{"compound": "a-InGaZnO4 (cooling rate 270 K/ps)", "system": "O atom (bonded to 2 In, 1 Ga and 1 Zn; 3.70 Å from the defect) at interstitial H (charge +1; as a hydroxyl; nearest metals Ga at 2.3 Å, Ga at 2.7 Å, Zn at 2.7 Å, In at 2.8 Å and Zn at 3.0 Å)", "method": "DFT (r2SCAN)", "remark": "such values missed their lab check; a learned potential made the glass", "nuclear quadrupole coupling constant C_Q of ¹⁷O [MHz]": -1.53, "electric field gradient asymmetry parameter": 0.63}
{"compound": "amorphous phase of In-Ga-Zn-O with 1:3:2 cation stoichiometry", "system": "O atom (bonded to 1 Ga and 2 Zn; to 1 Ga and 3 Zn without the defect; 1.80 Å from the defect) at an O vacancy holding one H (charge +1; as H on metal; the missing O was bonded to 1 In, 1 Ga and 2 Zn; nearest metals Ga at 1.8 Å, Zn at 1.9 Å, In at 2.4 Å, Zn at 2.6 Å and Ga at 3.6 Å)", "method": "HSE06 on r2SCAN geometries", "remark": "such values missed their lab check; a learned potential made the glass", "nuclear quadrupole coupling constant C_Q of ¹⁷O [MHz]": 4.48}
{"compound": "amorphous In-Ga-Zn oxide (In:Ga:Zn = 5:1:6)", "system": "O atom (bonded to 2 In and 1 Zn; to 2 In and 2 Zn without the defect; 3.51 Å from the defect) at interstitial H (charge -1; as a hydroxyl; nearest metals In at 2.6 Å, In at 2.7 Å, In at 2.7 Å, Zn at 2.8 Å and Ga at 2.9 Å)", "method": "LAK on r2SCAN geometries", "remark": "such values missed their lab check; a learned potential made the glass; metals trap two of the electrons, and in HSE06 such forms are almost never as stable as charge +1; includes a lasting rearrangement of the glass", "nuclear quadrupole coupling constant C_Q of ¹⁷O [MHz]": 3.66}